DFT results

Compound	Space group	Case	Method	Remark	Specific surface energy [J m⁻²]	experimental value
lautite (CuAsS)	-	(100) facet, 5.6 Å film	LDA	-	0.62	-
MnVBi2 intermetallic	P-3m1	(11-20) facet, 4.2 Å film	PBE	-	0.49	-
rhombohedral germanium selenide	-	(11-20) facet, 9.8 Å film	SevenNet-0 (machine-learned potential)	-	0.23	-
LaNi2Ge2	I4/mmm	(100) surface, 6.2 Å film	r2SCAN	-	1.41	-
ZrTiO4	Pmn21	(100) surface, 5.8 Å film	PBE+U	doubtful: it includes the strain energy of another functional's geometry	0.40	-
Hf2P2S	P-3m1	(10-11) surface, 6.2 Å film	PBE	-	0.87	-
ordered Cd0.5Hg0.5Te	P3m1	(11-20) facet, 11.7 Å film	MACE-MPA-0 (machine-learned potential)	-	0.11	-
rock-salt vanadium carbide	Fm-3m	(001) facet, 12.5 Å film	PBEsol	doubtful: it includes the strain energy of another functional's geometry	1.51	VC (Fm-3m): mean surface energy = 1.35 J/m²